{"compound": "TaCoCuAl", "space_group": "No. 99", "method": "DFT-PBEsol", "density of states within about 0.4 eV of the Fermi energy [states/eV per atom]": 0.647}
{"compound": "Cu3Si", "space_group": "No. 12", "system": "V(Si)× center, periodic cell with 32 atoms", "method": "HSE03", "density of states within about 0.4 eV of the Fermi energy [states/eV per atom]": 0.237}
{"compound": "La4AgZn2Al", "space_group": "R-3m", "system": "Ga substituting for Al, 1 in 4", "method": "SOGGA", "density of states within about 0.4 eV of the Fermi energy [states/eV per atom]": 0.959}
{"compound": "Pd2ZnIn", "space_group": "No. 123", "method": "DFT-HSE06", "density of states within about 0.4 eV of the Fermi energy [states/eV per atom]": 0.316}
{"compound": "Ti2CoGe", "space_group": "No. 26", "method": "DFT-PBEsol", "density of states within about 0.4 eV of the Fermi energy [states/eV per atom]": 0.898}
{"compound": "TiCoNi2Al4", "space_group": "No. 123", "system": "Hf(Ti) center, substituted fraction x = 1/4", "method": "optB88-vdW", "density of states within about 0.4 eV of the Fermi energy [states/eV per atom]": 0.570}
{"compound": "La4Pt3Ni", "space_group": "No. 25", "system": "Au(Ni) center, substituted fraction x = 1/4", "method": "r²SCAN+rVV10", "remark": "doubtful: the average over energy may be far from the value at the Fermi level itself, and can even change the other way", "density of states within about 0.4 eV of the Fermi energy [states/eV per atom]": 0.725}
{"compound": "Sr3Mg2In9", "space_group": "No. 12", "system": "V(Mg)× center, periodic cell with 28 atoms", "method": "DFT-HSE06", "density of states within about 0.4 eV of the Fermi energy [states/eV per atom]": 0.326}